Simulation summary

Q: What does r2SCAN+rVV10 give for KV₂F₆ in No. 46?
A: The formation enthalpy is -3.22 eV atom⁻¹.

Q: What does r2SCAN meta-GGA give for LuOs₃B₂ in No. 191?
A: The formation enthalpy is -0.37 eV atom⁻¹.

Task: estimate the r2SCAN meta-GGA result for Ti3SnB4 in R-3m.
Answer: formation enthalpy -0.88 eV atom⁻¹

Q: What does r2SCAN+rVV10 give for BaHfCl₆ in No. 216?
A: The formation enthalpy is -2.47 eV atom⁻¹.

Task: estimate the DFT (PBE) result for Cs₂Tl(BF₄)₃ in No. 115.
Answer: formation enthalpy -2.90 eV atom⁻¹

Task: estimate the r2SCAN+rVV10 result for LiAuI₃Br in No. 7 (ISPIN = 1).
Answer: formation enthalpy -0.56 eV atom⁻¹

Q: What does r2SCAN+rVV10 give for Tl₅Se₂Br in No. 140?
A: The formation enthalpy is -0.57 eV atom⁻¹.
In experiments on it, the formation enthalpy is -384.3 kJ/mol (298 K, EMF).

Task: estimate the DFT (PBE) result for Eu₂RhSi in No. 38.
Answer: formation enthalpy -0.63 eV atom⁻¹

Q: What does r2SCAN meta-GGA give for LuCr₂Al₄ in No. 139?
A: The formation enthalpy is -0.29 eV atom⁻¹.

Task: estimate the r2SCAN meta-GGA result for BP₃ in No. 166.
Answer: formation enthalpy 0.12 eV atom⁻¹

Task: estimate the r2SCAN meta-GGA result for GdMg₄CuAg₄ in No. 83.
Answer: formation enthalpy -0.15 eV atom⁻¹

Task: estimate the r2SCAN meta-GGA result for MnMo₂O₇ in No. 149.
Answer: formation enthalpy -2.07 eV atom⁻¹

Task: estimate the DFT (PBE) result for Os₃Ge₇ in No. 229.
Answer: formation enthalpy -0.03 eV atom⁻¹

Task: estimate the r2SCAN+U result for V4OF6 in P4/mmm.
Answer: formation enthalpy -2.49 eV atom⁻¹

Q: What does DFT (PBE) give for AuBe5 in F-43m?
A: The formation enthalpy is -0.09 eV atom⁻¹.

Q: What does r2SCAN+D4 give for LiH₂PO₄·H₂O in No. 1?
A: The formation enthalpy is -1.69 eV atom⁻¹.

Q: What does r2SCAN meta-GGA give for Nb₅ZnSi₂ in No. 140?
A: The formation enthalpy is -0.52 eV atom⁻¹.

Q: What does r2SCAN meta-GGA give for NiPd3 in Pm-3m?
A: The formation enthalpy is 0.03 eV atom⁻¹.

Task: estimate the r2SCAN meta-GGA result for RbBi₂F₇ in No. 5.
Answer: formation enthalpy -2.68 eV atom⁻¹

Task: estimate the DFT (PBE) result for Ag2FeO4 in Fddd.
Answer: formation enthalpy -0.57 eV atom⁻¹

Q: What does r2SCAN+rVV10 give for Hg3TeBr6 in P1?
A: The formation enthalpy is -0.46 eV atom⁻¹.

Task: estimate the r2SCAN+rVV10 result for TlCdI3 in Cmcm.
Answer: formation enthalpy -0.71 eV atom⁻¹

Q: What does r2SCAN meta-GGA give for TlBe2(BO3)F2 in R32?
A: The formation enthalpy is -2.78 eV atom⁻¹.

Task: estimate the r2SCAN+rVV10 result for ScSi₂O₅(OH) in No. 2.
Answer: formation enthalpy -2.96 eV atom⁻¹

Task: estimate the r2SCAN meta-GGA result for Li3Ti2V2O8 in C2/m.
Answer: formation enthalpy -2.79 eV atom⁻¹

Task: estimate the r2SCAN meta-GGA result for Ti₃N₄ in No. 12.
Answer: formation enthalpy -1.64 eV atom⁻¹

Q: What does r2SCAN meta-GGA give for KCuPdF6 in Pmmm?
A: The formation enthalpy is -1.97 eV atom⁻¹.

Q: What does r2SCAN+U give for Rb₇Mn₂F₁₁ in No. 139?
A: The formation enthalpy is -2.96 eV atom⁻¹.

Task: estimate the r2SCAN meta-GGA result for CaAu₂GaAl in No. 129.
Answer: formation enthalpy -0.66 eV atom⁻¹

Q: What does r2SCAN meta-GGA give for MgBe₂O₃ in No. 156?
A: The formation enthalpy is -2.74 eV atom⁻¹.

Task: estimate the r2SCAN+rVV10 result for AgBe3S4 in P-4m2.
Answer: formation enthalpy -0.87 eV atom⁻¹

Q: What does DFT (PBE) give for LaIrGa in P4/nmm?
A: The formation enthalpy is -0.71 eV atom⁻¹.